{"formula": "tungstenite (WS2)", "sg": "P6_3/mmc", "case": "point defect Fe_i", "xc": "HSE", "remark": "a lower state may be missing; this method missed its lab check on levels", "0–0 transition energy for hole capture starting from charge state 0 [eV]": 1.35, "lattice reorganization energy λ (h⁺ capture, initial q = 0) [eV]": 0.17, "mean phonon energy Eph for capture of a hole by the 0 charge state [meV]": 35, "Huang–Rhys factor (lower bound) for hole capture in the 0 charge state": 5.1, "classical hole capture barrier from the configuration coordinate diagram (initial charge 0) [eV]": 1.99, "emission maximum assuming radiative hole capture by a center of charge 0 [eV]": 1.18}